Computed values

At the AM05 level, MgAu2Al (P4/mmm) shows a N(E) within ~0.2 eV of EF of 0.262 states/eV per atom and a ⟨vF⟩ of 12.18 10⁵ m/s.
At the WC level, tetragonal CoPdZn₂N (P4/mmm) shows a N(E) within ~0.2 eV of EF of 0.550 states/eV per atom.
At the r²SCAN level, tetragonal HfCoGe₂ (P4/nmm) (+3% biaxial strain in the (110) plane) shows a N(E) within ~0.2 eV of EF of 0.439 states/eV per atom, an energy relative to the unstrained structure of 25.18 meV/atom and an avg. in-plane stress (+ = tension) of 8.131 GPa.
At the HISS level, monoclinic NiBi₂ (C2/m) (+0.8% uniaxial strain along [001]) shows a N(E) within ~0.2 eV of EF of 0.346 states/eV per atom, an energy relative to the unstrained structure of 0.308 meV/atom and a uniaxial stress (+ tensile, − compressive) of 0.536 GPa.